With r2SCAN, we obtain for CuCdAuSiSe2S2 (P21) a density of 5.76 g/cm³, an energy above competing phases of 64 meV/atom and a cohesive energy of 3.47 eV/atom.
With r2SCAN, we obtain for monoclinic Ca2CuGa3 (Cm) a density of 4.83 g/cm³, an energy above competing phases of -2 meV/atom, a cohesive energy of 3.26 eV/atom and a states at Fermi level of 0.48 per eV per atom.
Calculations on triclinic Li2Sn2Se3 (P-1) with r2SCAN yield a density of 4.22 g/cm³ and an energy above competing phases of 66 meV/atom.
Calculations on rhombohedral FeCo3Ni3 (R3) with r2SCAN yield a density of 9.01 g/cm³, an energy above competing phases of 50 meV/atom, a cohesive energy of 4.72 eV/atom and a states at Fermi level of 0.81 per eV per atom.
Calculations on tetragonal Cu2BeSiTe4 (I-4) with r2SCAN yield a density of 5.60 g/cm³, an energy above competing phases of 8 meV/atom and a cohesive energy of 3.37 eV/atom.
With r2SCAN, we obtain for Pd6PbTe2 (I4mm) a density of 10.47 g/cm³, an energy above competing phases of 23 meV/atom, a cohesive energy of 3.89 eV/atom and a states at Fermi level of 0.40 per eV per atom.
With r2SCAN, we obtain for orthorhombic MoCoB2 (Pnma) (no spin) a density of 8.12 g/cm³, a cohesive energy of 6.04 eV/atom and a states at Fermi level of 0.633 per eV per atom.
Calculations on rhombohedral HfZrN2 (R-3m) with r2SCAN yield a density of 10.45 g/cm³, an energy above competing phases of 49 meV/atom, a cohesive energy of 7.35 eV/atom and a states at Fermi level of 0.31 per eV per atom.
With r2SCAN, we obtain for ThCr2Si2-type SrRh2As2 a density of 7.38 g/cm³, an energy above competing phases of 7 meV/atom, a cohesive energy of 4.57 eV/atom and a states at Fermi level of 0.60 per eV per atom.
Calculations on CuAs2 (P21/c) with r2SCAN yield a density of 6.09 g/cm³, an energy above competing phases of 0 meV/atom and a cohesive energy of 3.21 eV/atom. As measured, it has a density of 5.97 g/cm³ (paxite, calculated from X-ray cell).
Calculations on tetragonal Ti8CO4 (P-4m2) with r²SCAN+rVV10 yield a density of 5.13 g/cm³, an energy above competing phases of 106 meV/atom, a cohesive energy of 6.42 eV/atom and a states at Fermi level of 0.71 per eV per atom.
With r2SCAN, we obtain for monoclinic Hf4CN2 (C2/m) a density of 13.19 g/cm³, an energy above competing phases of 102 meV/atom, a cohesive energy of 7.47 eV/atom and a states at Fermi level of 0.25 per eV per atom.
Calculations on tetragonal ZrMo2Al4 (I4/mmm) with r2SCAN yield a density of 5.66 g/cm³, an energy above competing phases of 35 meV/atom, a cohesive energy of 4.88 eV/atom and a states at Fermi level of 0.46 per eV per atom.
With r2SCAN, we obtain for orthorhombic VCr2C (Cmcm) a density of 7.03 g/cm³, an energy above competing phases of 199 meV/atom, a cohesive energy of 4.92 eV/atom and a states at Fermi level of 0.72 per eV per atom.
Calculations on monoclinic ZrBr2Cl2 (P2/c) with r²SCAN+rVV10 yield a density of 3.54 g/cm³, an energy above competing phases of -2 meV/atom and a cohesive energy of 4.16 eV/atom.
With r2SCAN, we obtain for monoclinic Zr2Ti2Co2Al5 (P2/m) a density of 4.85 g/cm³, an energy above competing phases of 165 meV/atom, a cohesive energy of 4.78 eV/atom and a states at Fermi level of 0.40 per eV per atom.
Calculations on monoclinic Si4TeS (P21/m) (no spin) with r²SCAN+rVV10 yield a density of 3.22 g/cm³, a cohesive energy of 4.18 eV/atom and a states at Fermi level of 0.104 per eV per atom.
With r2SCAN, we obtain for monoclinic Ac5Ir2O12 (C2/m) a density of 8.91 g/cm³, an energy above competing phases of -24 meV/atom and a cohesive energy of 6.24 eV/atom.
With r2SCAN, we obtain for cubic Co7IrPd24 (Pm-3m) a density of 11.44 g/cm³, an energy above competing phases of 37 meV/atom, a cohesive energy of 4.32 eV/atom and a states at Fermi level of 0.76 per eV per atom.
Calculations on Y2NiIn2Sn4 (Cmmm) with r²SCAN+rVV10 yield a density of 7.30 g/cm³, an energy above competing phases of 21 meV/atom, a cohesive energy of 4.16 eV/atom and a states at Fermi level of 0.42 per eV per atom.
Calculations on hexagonal LaPdPb (P-62m) with r2SCAN yield a density of 10.00 g/cm³, an energy above competing phases of -59 meV/atom, a cohesive energy of 4.48 eV/atom and a states at Fermi level of 0.31 per eV per atom.
With r2SCAN, we obtain for hexagonal PrMg5 (P6/mmm) a density of 2.83 g/cm³, an energy above competing phases of 45 meV/atom and a states at Fermi level of 0.68 per eV per atom.
With r²SCAN+rVV10, we obtain for AgBi4S7 (Cm) a density of 6.61 g/cm³, an energy above competing phases of 46 meV/atom, a cohesive energy of 3.26 eV/atom and a states at Fermi level of 0.36 per eV per atom.
With r²SCAN+rVV10, we obtain for LiRh (P-6m2) a density of 7.02 g/cm³, an energy above competing phases of -2 meV/atom, a cohesive energy of 3.85 eV/atom and a states at Fermi level of 0.53 per eV per atom.